DFT results

Compound	System	Method	e²Qq/h of ³³S [MHz]	Voronoi spin population of the atom [electrons]
baddeleyite-type hafnium(IV) oxide	Zr-S pair (Zr_Hf–S_O), charge -1, spin 1/2, on the O site with 3 Hf at a mean 2.08 Å, about C1 symmetry, nucleus: S with 3 Hf at 2.37 to 3.06 Å, 1 Zr at 2.40 Å and 2 O at 2.68 to 2.70 Å, part of the defect, 2.4 Å from the atom with the most spin	DD-PBE0 on HSE06 geometries	-7.52	0.020